At the PBEsol level, BaSn2Te3 (010) in #2 (7.0 Å slab) shows an avg. NN distance r_NN of 2.893 Å, a height difference between the highest and lowest nuclei in the film of 5.073 Å and a minimum nearest-neighbour distance of 2.736 Å.
According to HSE06, Cd2OS (110) in #36 (10.5 Å slab) has an avg. NN distance r_NN of 2.203 Å, a height difference between the highest and lowest nuclei in the film of 9.618 Å and a minimum nearest-neighbour distance of 2.031 Å.
At the PBEsol level, MnPt2Al4 (10-11) in #166 (10.8 Å slab) shows an avg. NN distance r_NN of 2.490 Å, a height difference between the highest and lowest nuclei in the film of 9.786 Å and a minimum nearest-neighbour distance of 2.421 Å.
At the r2SCAN level, Ti2CuAl4 (11-20) in #160 (7.0 Å slab) shows an avg. NN distance r_NN of 2.660 Å, a height difference between the highest and lowest nuclei in the film of 5.600 Å and a minimum nearest-neighbour distance of 2.476 Å.
At the r2SCAN level, PdAu3 (10-10) in #194 (9.8 Å slab) shows an avg. NN distance r_NN of 2.781 Å, a height difference between the highest and lowest nuclei in the film of 7.613 Å and a minimum nearest-neighbour distance of 2.775 Å.
According to HSE06, the (010) surface of MgCdZnTe3 in Cm (6.7 Å film) has an avg. NN distance r_NN of 2.680 Å, a height difference between the highest and lowest nuclei in the film of 4.928 Å and a minimum nearest-neighbour distance of 2.589 Å.
According to r2SCAN, AgAl3 (001) in #129 (15.8 Å slab) has an avg. NN distance r_NN of 2.825 Å, a height difference between the highest and lowest nuclei in the film of 14.06 Å and a minimum nearest-neighbour distance of 2.804 Å.
At the PBEsol level, SmZn2Al2 (100) in #139 (8.3 Å slab) (remark: not the ground state) shows an avg. NN distance r_NN of 2.634 Å, a height difference between the highest and lowest nuclei in the film of 6.365 Å and a minimum nearest-neighbour distance of 2.399 Å.